DFT results

* Cu2HfSSe2 [C2/m]: PBEsol calculated band gap 0.49 eV